DFT results

Compound; System; Theory; Nearest-neighbour distance from adsorbate Rh to surface Rh [angstrom]
atomic Rh adsorbed on Rh(211) precovered with 7.5 O per nm²; 1.07 nm² cell; rev-vdW-DF2; 2.56